Computed values

## Mn diffusion along the coincidence interface of Cu(001) with TiN(001), matched at 13:9 surface cells, rotated by 33.7°, TiN strained by 1.5% and 1.5%
PBEsol results
remark: the same calculation in r2SCAN missed its lab check; an idealized interface
ΔE_sub of Mn relative to the most stable Mn state there: 0.00 eV
energy of the Mn–vacancy complex on Cu sites above the most stable Mn configuration there: 0.29 eV
interstitial or interstitialcy Mn defect energy, with the most stable Mn state there as zero: 0.47 eV